DFT results

| compound | case | theory | remark | ¹⁷O quadrupole coupling C_Q (eQV_zz/h) [MHz] |
|---|---|---|---|---|
| a-Ga-Zn-O (cation ratio Ga:Zn = 2:1) | O atom (bonded to 2 Ga; 1.65 Å from the defect) at interstitial H (charge +1; as a hydroxyl; nearest metals Zn at 2.3 Å, Ga at 2.4 Å, Zn at 2.5 Å, Ga at 2.7 Å and Ga at 3.2 Å) | LAK on r2SCAN geometries | such values missed their lab check; a learned potential made the glass; includes a lasting rearrangement of the glass | -3.92 |